Simulation summary

When the (010) surface of GeSc2SeTe3 (space group Imm2) (8.7 Å film) is calculated with hybrid DFT (HSE06), the computed Eg (direct) is 1.233 eV.